First-principles data

Sc-decorated Σ13(431)/[-111] STGB in bcc-Mo, taking the place of molybdenum atoms, 3.95 solute atoms per square nanometre
functional: r2SCAN
shortest Sc-Sc distance: 2.73 Å
shortest Sc-Mo distance: 2.84 Å
Bader charge of the Sc solute: 1.35 e
expansion normal to the boundary, relative to the clean one: 0.09 Å